Computed values

| formula | symmetry | functional | result |
|---|---|---|---|
| MgScTi | I4mm, No. 107 | DFT (r2SCAN) | lowest optical-branch frequency at the BZ center (negative for an imaginary mode) 197.9 1/cm; ρ_ph(300 K) in the ab plane 22.19 uOhm cm; c-axis ρ_e-ph at 300 K 61.70 uOhm cm; EPC constant λ 0.209; electronic MFP λ_e (T = 300 K) 10.35 nm |
| In₆AsP₃Sb₂ | P1, No. 1 | PET-MAD-S 1.6+D3(BJ) (machine-learned potential) | lowest optical-branch frequency at the BZ center (negative for an imaginary mode) 41.62 1/cm |